Simulation summary

cubic ordered ZnSe₀.₂₅S₀.₇₅ (P4̄3m, No. 215), point defect Br(Se), ordered alloy, under the most favorable growth conditions for the defect, Δμ_Br = -1.57 eV and Δμ_Se = -1.7 eV relative to the elemental phases | r²SCAN with HSE06 band edges + a hydrogenic model with r²SCAN's band mass (remark: not checked against measurements) | defect formation energy ΔH_D,q (q = 0, E_F = E_V) 1.68 eV
tetragonal ordered In₀.₅Al₀.₅P (P4̄m2, No. 115), point defect Ba(Al), at the chemical-potential limit giving the lowest formation energy, Δμ(Ba) = -2.41 eV, Δμ(Al) = -1.19 eV (elemental references) | r²SCAN with HSE06 band edges (remark: not converged with the cell's size; the defect may not keep this charge in a larger cell; not checked against measurements) | defect formation energy ΔH_D,q (q = +3, E_F = E_V) 3.67 eV
Mg3CdTe4 (P-43m), Co on Cd's site, an ordered alloy, in the growth that favours it most, with chemical potentials relative to the elements of 0 eV for Co and -0.72 eV for Cd | r²SCAN+rVV10 with HSE06 band edges (remark: the defect may not keep this charge in a larger cell; not checked against measurements) | defect formation energy ΔH_D,q (q = +2, E_F = E_V) 1.04 eV
B1 lead monosulfide, point defect Asᵢ, optimal growth conditions for doping, As at 0 eV on a chemical-potential scale where the pure element is 0 | r²SCAN+rVV10 with HSE06 band edges (remark: a lower state may be missing; the guest may have taken a host atom's site; not checked against measurements) | defect formation energy ΔH_D,q (q = +3, E_F = E_V) 1.83 eV
monoclinic YAl₃N₄ (Cm, No. 8), point defect Ce(Al), ordered alloy, lattice site 2a, coordination shell N ×4 at avg. 1.96 Å, best-case growth for forming this defect, Δμ(Ce) = -2.37 eV, Δμ(Al) = -2.23 eV w.r.t. the pure elements | r²SCAN with HSE06 band edges (remark: the host itself is unstable; the chemical potentials are unsure; not converged with the cell's size; the defect may not keep this charge in a larger cell; not checked against measurements) | defect formation energy ΔH_D,q (q = -2, E_F = E_V) 8.54 eV
cubic ordered InAs₀.₂₅P₀.₇₅ (P4̄3m, No. 215), point defect Liᵢ, alloy with ordered site occupancies, growth conditions best suited to forming the defect, μ_Li − μ_Li(elemental) = -0.93 eV | r²SCAN+rVV10 with HSE06 band edges (remark: a lower state may be missing; not checked against measurements) | defect formation energy ΔH_D,q (q = +1, E_F = E_V) -0.64 eV | defect formation energy with E_F halfway between the VBM and CBM -0.07 eV
HfO2 (P42/nmc), interstitial Co, in the growth that favours it most, with chemical potentials relative to the elements of 0 eV for Co | r²SCAN with HSE06 band edges (remark: a lower state may be missing; not checked against measurements) | defect formation energy ΔH_D,q (q = +6, E_F = E_V) -11.34 eV | defect formation energy ΔH_D,q (q = +5, E_F = E_V) -9.95 eV | defect formation energy ΔH_D,q (q = +4, E_F = E_V) -6.96 eV | defect formation energy ΔH_D,q (q = +3, E_F = E_V) -5.81 eV | defect formation energy ΔH_D,q (q = +2, E_F = E_V) -3.24 eV | defect formation energy ΔH_D,q (q = +1, E_F = E_V) -0.25 eV
luzonite Ga3AlAs4 (P-43m), Nb on Al's site, an ordered alloy, in the growth that favours it most, with chemical potentials relative to the elements of -1.35 eV for Nb and -1.01 eV for Al | r²SCAN with HSE06 band edges (remark: not checked against measurements) | defect formation energy ΔH_D,q (q = +2, E_F = E_V) 1.85 eV | defect formation energy ΔH_D,q (q = +1, E_F = E_V) 1.93 eV | defect formation energy ΔH_D,q (q = 0, E_F = E_V) 2.35 eV | defect formation energy ΔH_D,q (q = -1, E_F = E_V) 4.25 eV | defect formation energy ΔH_D,q (q = -2, E_F = E_V) 6.54 eV | defect formation energy with E_F halfway between the VBM and CBM 2.35 eV
monoclinic Al₇BN₈ (Cm, No. 8), point defect Ba(Al), ordered alloy, 4b site with 4 N nearest neighbors at an average distance of 1.90 Å, under the growth conditions most favorable for the defect, Δμ_Ba = -1.12 eV and Δμ_Al = -2.23 eV relative to the elemental phases | r²SCAN with HSE06 band edges + a polaron self-interaction correction (remark: a lower state may be missing; the host itself is unstable; the chemical potentials are unsure; not converged with the cell's size; not checked against measurements) | defect formation energy ΔH_D,q (q = 0, E_F = E_V) 5.36 eV
2H-molybdenum(IV) telluride (P6₃/mmc, No. 194), point defect Wᵢ, optimal growth conditions for doping, W at 0 eV on a chemical-potential scale where the pure element is 0 | r²SCAN+rVV10 with HSE06 band edges (remark: a lower state may be missing; not checked against measurements) | defect formation energy ΔH_D,q (q = +2, E_F = E_V) 2.41 eV | defect formation energy ΔH_D,q (q = +1, E_F = E_V) 2.61 eV | defect formation energy ΔH_D,q (q = 0, E_F = E_V) 3.46 eV | defect formation energy with E_F halfway between the VBM and CBM 3.21 eV
Si2CN4 (Aea2), Pt on C's site, with chemical potentials relative to the elements of 0 eV for Pt and 0 eV for C | r²SCAN with HSE06 band edges (remark: the host itself is unstable; the chemical potentials are unsure; not converged with the cell's size; an unsure finite-size correction; not checked against measurements) | defect formation energy ΔH_D,q (q = -3, E_F = E_V) 16.88 eV | defect formation energy ΔH_D,q (q = -4, E_F = E_V) 22.28 eV
Pb2ZrTiO6 (R3m), Ir on Pb's site, on the 3a site with 9 O neighbours at a mean 2.77 Å, in the growth that favours it most, with chemical potentials relative to the elements of 0 eV for Ir and -0.98 eV for Pb | r²SCAN with HSE06 band edges (remark: a lower state may be missing; not checked against measurements) | defect formation energy ΔH_D,q (q = +4, E_F = E_V) -1.82 eV | defect formation energy ΔH_D,q (q = +3, E_F = E_V) -0.94 eV | defect formation energy ΔH_D,q (q = +2, E_F = E_V) -0.17 eV | defect formation energy ΔH_D,q (q = +1, E_F = E_V) 1.16 eV | defect formation energy ΔH_D,q (q = 0, E_F = E_V) 2.64 eV | defect formation energy ΔH_D,q (q = -1, E_F = E_V) 4.45 eV
α-Ga2O3 (R-3c), C on O's site, with the pure elements as reservoirs | HSE06 (remark: an unsure finite-size correction; not checked against measurements) | defect formation energy ΔH_D,q (q = +6, E_F = E_V) -7.32 eV
Aurivillius-phase strontium bismuth tantalum oxide (Cmc2₁, No. 36), point defect Auᵢ, optimal growth conditions for doping, Au at 0 eV on a chemical-potential scale where the pure element is 0 | r²SCAN with HSE06 band edges (remark: a lower state may be missing; an unsure finite-size correction; not checked against measurements) | defect formation energy ΔH_D,q (q = +5, E_F = E_V) -4.39 eV
sphalerite (zinc monosulfide), point defect Ag(Zn), at the chemical-potential limit giving the lowest formation energy, Δμ(Ag) = -0.17 eV, Δμ(Zn) = -1.93 eV (elemental references) | r²SCAN with HSE06 band edges (remark: not checked against measurements) | defect formation energy ΔH_D,q (q = -1, E_F = E_V) 1.93 eV | defect formation energy with E_F halfway between the VBM and CBM 0.24 eV
tetragonal ordered Ga₀.₅Al₀.₅Sb (P4̄m2, No. 115), point defect Bᵢ, alloy with ordered site occupancies, growth conditions best suited to forming the defect, μ_B − μ_B(elemental) = 0 eV | r²SCAN+rVV10 with HSE06 band edges (remark: a lower state may be missing; not checked against measurements) | defect formation energy ΔH_D,q (q = -1, E_F = E_V) 4.54 eV